{"compound": "a regular As-As bond with added 2 F near the interface of Al2O3 on As-terminated GaAs(001)", "system": "1.0 Å into the GaAs from interface 1, the upper As-terminated (001) face of GaAs against Al2O3", "method": "DFT (r2SCAN)", "remark": "one site in one model; a metastable level in HSE06; the passivant doesn't stay bonded at the defect; the defect moves or rebonds away from this site; the same calculation in HSE06 missed its lab check", "thermodynamic charge transition level ε(0/-1) referenced to the GaAs valence band maximum [eV]": 0.25}
{"compound": "an O vacancy near the interface of HfO2 on GaAs(110)", "system": "2.0 Å into the amorphous HfO2 from interface 1, the upper (110) face of GaAs against HfO2, at a site bonded to 3 Hf", "method": "DFT (r2SCAN)", "remark": "one site in one model; one charge is only metastable; the glass itself may hold the carrier; the same calculation in HSE06 missed its lab check", "thermodynamic charge transition level ε(0/-1) referenced to the GaAs valence band maximum [eV]": 1.21, "thermodynamic charge transition level ε(0/-2) referenced to the GaAs valence band maximum [eV]": 0.91}